Calculations on interstitial Ca diffusion in cuprite Cu2O (path: the lowest for long-range travel, charge +2) with r2SCAN meta-GGA (remark: a rival form or path lies close; not checked against measurements) yield a volume of migration, defined as +∂Em/∂p of -10.7 Å^3, a strain derivative of the migration barrier for biaxial strain in the (001) plane (tensile positive), minimum over orientations of -18 meV/%, a highest slope of migration energy vs. tensile biaxial strain in the (001) plane among hop orientations of 94 meV/%, a smallest signed change in migration barrier per unit tensile strain over all orientations, uniaxial stress along [110] of -38 meV/% and a largest (most positive) strain coefficient of the migration energy among orientations, under uniaxial tension along [110] of 43 meV/%.
Calculations on an O vacancy holding two H in amorphous In-Ga-Zn oxide (In:Ga:Zn = 1:1:2) (site-averaged) with DD-PBE0 + transition-state theory with r2SCAN prefactors (remark: a learned potential made the glass; not checked against measurements; in r2SCAN it would probably ionise first at some sites) yield a log10 of the lowest-barrier hop rate per second, two H on metals → H2, charge 0, 100 °C of -2.9 and a log10 of the lowest-barrier hop rate per second, two H on metals → H2, charge 0, 250 °C of 1.8.
Calculations on a Ga atom (bonded to 4 O at 1.83 to 1.95 Å) in amorphous In-Ga oxide (In:Ga = 1:5) (defect-free, quenched sample 3) with HSE06 on r2SCAN geometries (remark: such values missed their lab check; a learned potential made the glass; the sign means little, as η is near 1) yield a ⁷¹Ga QCC (C_Q) of 26.4 MHz.
With PBEsol on HSE06 geometries, we obtain for Si substituting for Ga complexed with O substituting for P in GaP (charge +1, spin 1/2, about Cs symmetry, nucleus: P with 4 Ga at 2.33 to 2.37 Å, 2.33 Å from the atom with the most spin, mean of 2 alike) (remark: this charge is never the stable one; the isotropic part lacks core polarization; in a test radical the isotropic part was over 25% off the all-electron value) a ³¹P isotropic hyperfine interaction a_iso of 36.7 MHz and a dipolar ³¹P hyperfine coupling T (A∥ = A_iso + 2T) of 9.87 MHz.
Calculations on Ge on Y's site next to Ge on Y's site in cubic Y2O3 in Ia-3 (charge +2, on the Y site with 6 O at 2.25 to 2.33 Å, atom: Ge with 4 O at 1.79 to 1.82 Å, part of the defect) with r2SCAN ΔSCF (remark: such values missed their lab check) yield a Ge 2p core-level binding energy shift relative to substitutional Ge on the Y site in charge state +1 of 0.08 eV, an initial-state term of ΔEB(Ge 2p) (reference: Ge on the Y site, defect charge +1) of 0.06 eV and a final-state relaxation contribution to the Ge 2p BE shift (reference: Ge on the Y sublattice at charge +1) of 0.02 eV.
With HSE06 hybrid DFT, we obtain for Tc substituting for Si in β-N4Si3 in P6_3/m, No. 176 (charge 0, spin 1/2, about Cs symmetry, nucleus: Si with 4 N at 1.72 to 1.73 Å, 5.32 Å from the atom with the most spin, mean of 2 alike) (remark: the isotropic part lacks core polarization) a Si-29 contact hyperfine constant of -2.34 MHz and an A_dip(²⁹Si) (A∥ = A_iso + 2A_dip) of -0.28 MHz.
Calculations on cation-deficient wurtzite Zn0.67Mg0.33O with 2.08% of cation sites vacant to compensate Si on 2.08% of cation sites (zero pressure, single Zn30Mg16SiO48 SQS realization, lowest switching path found with all atoms free to move independently, 48 f.u.) with DFT-LDA (remark: not checked against measurements) yield a barrier height for polarization switching of 40.7 meV per formula unit.
With PBEsol on HSE06 geometries, we obtain for Al on Zr's site next to interstitial H in monoclinic ZrO2 in P21/c (charge -1, spin 1/2, about C1 symmetry, nucleus: Zr with 7 O at 2.03 to 2.31 Å, 3.92 Å from the atom with the most spin) (remark: not checked against measurements; this charge is never the stable one) a CQ(⁹¹Zr) of -31.6 MHz.
With rev-vdW-DF2, we obtain for the reaction CH3CH2I* → CH2CH2I* + H* on Ir(111) precovered with 3.1 acac per nm² (1.61 nm² cell, acac: acetylacetonate) (remark: the layer has a lower arrangement that the search missed; the barrier may be too high, as the path starts above the reactants' lowest state; the layer rearranges into a higher form than its reference, and a lower one may exist; the search may have missed a lower arrangement of the layer) a transition-state C–H bond length for the bond being broken of 1.38 Å, a magnitude of the TS imaginary frequency with the slab atoms held fixed of 653 cm⁻¹, a net QTAIM charge on the adsorbate in the transition state of -0.12 e and a ΔE_ZPE‡ for the forward reaction of -0.17 eV.
With r2SCAN+rVV10, we obtain for perovskite CaTiO3 with 1 Ga and 1 Ta both substituting for Ti per 8 formula units (most favorable arrangement found, P1 symmetry, no external stress) (remark: not checked against measurements) an O contribution to the valence band maximum of 0.94 and a Ti character of the CBM of 0.95.
Calculations on the reaction Ga(CH3)2* → GaCH3* + CH3(g) (desorption of a radical) at a surface As atom on otherwise clean InAs(110) (1.57 nm² cell) with r2SCAN+rVV10 (remark: not checked against measurements; includes a rearrangement of the surface) yield a desorption reaction energy of 2.84 eV.
Calculations on the reaction NiCl2* + Si* → NiCl* + SiCl* on Si-terminated NiSi2(111) precovered with 15.6 Si per nm² (1.15 nm² cell) with r2SCAN+rVV10//rev-vdW-DF2 (remark: the same calculation in rev-vdW-DF2 missed its lab check on clean surfaces' barriers; an adsorbed state may be short-lived; it may split as it lands; the surface itself rearranges; a lower path, on which other bonds change too, may exist; the path may rise further; only an estimate, as no saddle converged) yield an ETS − EIS, with the reactants adsorbed separately as the initial state of 0.44 eV.
Calculations on Si3H8(ads) → SiH3SiHSiH3(ads) + H(ads) on TiSi(210) (Si termination, b < c < a setting) with optB88-vdW//rev-vdW-DF2 (remark: not checked against measurements; an adsorbate has partly split) yield a ΔE of reaction with adsorbates at infinite separation of -0.28 eV.
With HSE06+rVV10 on r2SCAN+rVV10 geometries, we obtain for single Mg atom on S-deficient freestanding monolayer 1T-SnS2, with a closest pair of S atoms removed from the top and bottom surfaces (remark: the same calculation in r2SCAN+rVV10 missed its lab check; a lower state that displaces an atom of the sheet isn't counted) a depth of the deepest binding site below the free-atom energy (positive if bound) of 2.38 eV and a ΔE at the most stable site, relative to an adatom on the defect-free sheet of -0.21 eV.
Calculations on [Ga(C10H12N2O8)(OH)]²⁻(aq) (octahedral, singlet, ligand bound by 2 amine N and 3 carboxyl O; ligand, in any protonation state: ethylenediaminetetraacetate) with B3LYP-D4/C-PCM with 12 explicit outer waters yield a mean Ga–O_carboxyl distance of 1.991 Å, an avg. d(Ga–N_amine) of 2.175 Å, a mean Ga–OH bond distance of 1.872 Å, a hydrogen-bond number NHB (donor: solute, acceptor: outer waters) of 1 and a number of hydrogen bonds donated to the solute by outer-shell water molecules of 9.
Calculations on an O vacancy with added 2 H near the interface of amorphous Al2O3 on monolayer MoS2 (1.5 Å into the amorphous Al2O3 from interface 1) with r2SCAN+rVV10 (remark: one site in one model; includes a wider rearrangement of the stack; a lower structure may be missing; not checked against measurements) yield a binding energy of 2 H relative to free atoms (positive = bound), in charge state +2 before and after of 4.57 eV and a binding energy (positive if bound) relative to 2 free H atoms (Fermi level at the CBM of monolayer MoS2) of 4.57 eV.
With RPBE-D3//r2SCAN+rVV10, we obtain for EtSH adsorbed on 4H-SiC(000-1), with one H on each top C atom (molecular adsorption, coverage 1.02 nm⁻²) (remark: not checked against measurements) an adsorption energy, negative when adsorption is favourable of -0.37 eV.
Calculations on the step running along [-12-10] that results from misorientation towards (0001) on the (10-11) surface of Co in P6_3/mmc, No. 194 (monolayer-high step on the unreconstructed (30-34) vicinal surface, 14.5 Å wide terraces with closely spaced top two planes, edge termination second lowest in PBEsol energy, with 7-fold coordinated Co as its least coordinated atom) with RPBE on rescaled PBEsol geometries (remark: the same calculation in r2SCAN+rVV10 missed its lab check; depends on the convention for the terraces' area, here their perpendicular projection) yield a step formation energy E_step per unit cell along the step of 213 meV and a step energy per unit length of 84.7 meV/Å.
With HSE06 hybrid DFT, we obtain for C substituting for N complexed with Be substituting for Al in AlN (charge -1, spin 1/2, about C3v symmetry, nucleus: Al with 4 N at 1.88 to 1.90 Å, 4.32 Å from the atom with the most spin, mean of 6 alike) (remark: the isotropic part lacks core polarization) a ²⁷Al isotropic hyperfine coupling constant of 1.00 MHz and an axial part b of the aluminum-27 hyperfine interaction (A∥ = A_iso + 2b) of 0.32 MHz.
Calculations on an O atom (bonded to 3 In and 1 Ga; 3.39 Å from the defect) at an O vacancy holding one H (charge -1; as H on metal; the missing O was bonded to 1 In, 1 Ga and 1 Zn; nearest metals Ga at 1.7 Å, Zn at 1.7 Å, In at 2.4 Å, Ga at 2.6 Å and In at 2.9 Å) in InGaZnO4 in the amorphous phase with r2SCAN meta-GGA (remark: such values missed their lab check; a learned potential made the glass; it may ionize in a larger cell; metals trap two of the electrons, and in HSE06 such forms are almost never as stable as charge +1; the sign means little, as η is near 1) yield a ¹⁷O QCC (C_Q) of -2.25 MHz and an EFG tensor asymmetry of 0.97.
Calculations on monolayer In2O3 in the α-In2Se3 structure (in a form that is polar, but stacked as AbBaC, on the polar form's lattice) with GGA-PBEsol (remark: not checked against measurements) yield an energy relative to the polar form of -1.01 meV per 5-atom cell.
Calculations on H at an interstitial site in zircon-type O4SiZr (C2h center carrying a charge of -1) with PBEsol at r2SCAN's lattice yield an average distance between the defect H atom and 2 neighboring Si atoms of 1.622 Å.
With PBE0-D3(BJ)/SMD//B3LYP-D4 with no outer waters, we obtain for the aqueous conversion of [Ga(C2H3N3)2(OH)(H2O)3]²⁺ (octahedral, singlet, ligand bound by 2 ring N, protonated at ring N ×2) to [Ga(C2H3N3)2(OH)(H2O)2]²⁺ (trigonal bipyramidal, singlet, ligand bound by 2 ring N, protonated at ring N ×2) (balanced by liquid water; ligand, in any protonation state: 1,2,4-triazole) (remark: not checked against measurements) a standard Gibbs energy change (ΔG°, 25 °C) of 5.0 kJ mol⁻¹.
Calculations on initially bare amorphous Al2O3, after adsorbing 9.9 HBr per nm² (1.11 nm² cell) with rev-vdW-DF2//r2SCAN+rVV10 (remark: a rebuilt layer, which a real surface needn't reach; one patch of a glass that a learned potential made) yield a change in vacuum level on surface modification, aligned to the potential in the slab interior of 1.59 eV.
Calculations on the gas-phase reaction between SiCl(CH3)3 and atomic F yielding SiCl(CH2)(CH3)2 and HF by abstraction with ωB97M-V on a saddle from the learned potential OrbMol-v2 (remark: not checked against measurements; DFT didn't confirm this saddle) yield a TS electronic energy relative to isolated reactants (doublet surface) of -2.8 kJ mol⁻¹.
Calculations on Cl⁻ production by DEA to gas-phase WCl5(NiPr2) with WCl4(NiPr2) as the neutral fragment with PBE0-D3(BJ)//ωB97X-D3(BJ) (remark: not checked against measurements) yield a reaction threshold energy from thermochemistry at 0 K of -1.63 eV.
With HSE06 hybrid DFT, we obtain for interstitial O near the interface of Al2O3 on GaN(0001) (0.1 Å into the amorphous Al2O3 from interface 2, the N face, (000-1), of GaN against Al2O3, bonded to 3 Al at charge 0, bonded to 3 Al at charge -2) (remark: one site in one model; the defect moves or rebonds away from this site; its depth differs with its charge) a total spin magnetic moment (q = -2) of 0.00 Bohr magnetons, a shortest bond length of the O atom, to Al, charge state -2 of 1.837 Å and a net atomic charge on the O atom from IAO population analysis, charge state -2 of -0.88 e.
Calculations on an O atom (bonded to 1 In, 1 Ga and 1 Zn at 1.81 to 2.07 Å) in amorphous In-Ga-Zn oxide (In:Ga:Zn = 1:3:6) (defect-free, quenched sample 7) with r2SCAN meta-GGA (remark: such values missed their lab check; a learned potential made the glass) yield a ¹⁷O QCC (C_Q) of 5.49 MHz and an EFG tensor asymmetry of 0.27.
With G0W0@ωB97X-D3(BJ)//ωB97X-D3(BJ), we obtain for gaseous AuMe(PH3) (name: methyl(phosphine)gold) (remark: not checked against measurements) a negative of the energy of occupied level 1 relative to vacuum, counted from the highest, degenerate levels grouped of 8.7 eV, a negative of the energy of occupied level 2 relative to vacuum, counted from the highest, degenerate levels grouped of 10.2 eV, a negative of the energy of occupied level 3 relative to vacuum, counted from the highest, degenerate levels grouped of 10.5 eV, a negative of the energy of occupied level 4 relative to vacuum, counted from the highest, degenerate levels grouped of 10.5 eV, a negative of the energy of occupied level 5 relative to vacuum, counted from the highest, degenerate levels grouped of 13.1 eV and a negative of the energy of occupied level 6 relative to vacuum, counted from the highest, degenerate levels grouped of 14.1 eV.
With r2SCAN+rVV10, we obtain for Hf substituting for Pb in clausthalite (PbSe) a net atomic charge of Hf from Bader analysis, defect charge state +2 of 2.10 e.
With r2SCAN+rVV10, we obtain for a nickel adatom on iron (100) (remark: this method missed its lab check on metal adatoms) an adsorption energy referenced to the isolated gas-phase atom (negative if bound) of -4.436 eV.
Calculations on B2Hf in P6/mmm, No. 191 (AlB2-type crystal, [2-1-10] tensile test, cell otherwise free to relax) with r2SCAN meta-GGA (remark: past the first instability in r2SCAN) yield a true stress at 27.5% tensile strain of 62.7 GPa, a true stress at 30% tensile strain of 61.9 GPa and a true stress at 32.5% tensile strain of 60.2 GPa.